formula; case; method; remark; principal ²⁹Si hyperfine value (smallest in size) [MHz]; principal ²⁹Si hyperfine value (middle in size) [MHz]; principal ²⁹Si hyperfine value (largest in size) [MHz]
4H-SiC; Se at the C position (SeC), 4H polytype, charge +1, spin 1/2, on the hexagonal site of C, about Cs symmetry, nucleus: Si with 3 C at 1.84 Å and 1 Se at 2.35 Å, with the most spin; hybrid DFT (HSE06); the isotropic part lacks core polarization; -30.4; -30.4; -130